formula; space group; system; method; remark; result; experiment
TaTiC2; No. 160; +2% biaxial strain parallel to (0001); PET-MAD-S 1.6 (machine-learned potential); -; atomic volume 14 Å³/atom; -
alpha′-FeCo; -; -; WC; -; magnetic moment 2.3 μ_B/atom; saturation moment per atom = 2.4 μB (nearly complete atomic order)
Al6P5As; C222; -; PET-OMat-S (machine-learned potential); -; atomic volume 21 Å³/atom; -
SiSn; No. 221; -; rSCAN; doubtful; DOS within ~0.2 eV of E_F 0.494 states/eV per atom; -